[PET-OMat-S (machine-learned potential)] MgZnS2 (Cm): energy of mixing from ZnS and MgS in the P63mc structure = 9.162 meV/atom